{"formula": "Zr3Cu4Al2", "sg": "C2/m", "xc": "DFT-r2SCAN", "Zr-4d N(E_F) per eV per Zr atom": 1.34, "Cu-3d N(E_F) per eV per Cu atom": 0.17, "Al-3p N(E_F) per eV per Al atom": 0.40}
{"formula": "tetragonal TlLiF4", "sg": "I41/a", "xc": "DFT-r2SCAN", "m_e* (∥ ab) [m_e]": 0.65, "electron effective mass along c [m_e]": 0.47}
{"formula": "HfMnSi", "sg": "P4/nmm", "xc": "DFT-r2SCAN", "net magnetic moment μ [Bohr magnetons per atom]": 0.00}
{"formula": "trigonal GaYGe", "sg": "P3m1", "xc": "DFT-r2SCAN", "bare Drude plasma energy [eV]": 2.38, "smallest principal Drude plasma energy ħω_p [eV]": 2.14, "ħω of the lowest plasmon [eV]": 14.90, "fraction of incident sunlight absorbed by an opaque specimen [%]": 47, "visible light transmittance of a 10 nm film [%]": 25, "spectral width of the indefinite-permittivity range [eV]": 0.00}
{"formula": "cubic GaIrFeNb", "sg": "F-43m", "xc": "DFT-r2SCAN", "Drude plasma frequency [eV]": 2.80, "RMS Fermi velocity [×10⁵ m/s]": 3.68, "λ × ρ_0 [×10⁻¹⁶ Ω m²]": 24.3}
{"formula": "HfNbMo4", "sg": "Cmmm", "xc": "DFT-r2SCAN", "magnitude of e²qQ/h at the Nb site [MHz]": 4.54, "highest pure quadrupole resonance frequency of niobium [MHz]": 0.743}
{"formula": "triclinic SbKr3F11", "sg": "P-1", "case": "antimony-121 Mössbauer spectra", "xc": "r2SCAN+rVV10", "isomer shift at Sb nuclei (InSb standard) [mm/s]": 9.94, "Sb quadrupole interaction eQV_zz [mm/s]": 0.63, "V_zz(Sb) [×10²¹ V/m²]": -1.45, "η_Q(Sb)": 0.46}
{"formula": "trigonal VTa2O6", "sg": "P-31m", "xc": "r2SCAN+U", "bulk-to-shear modulus ratio": 1.83, "longitudinal sound velocity [km/s]": 5.54, "shear wave velocity [km/s]": 3.12, "average sound velocity [km/s]": 3.47, "Debye temperature T_D [K]": 454, "κ_min [W/m-K]": 1.3}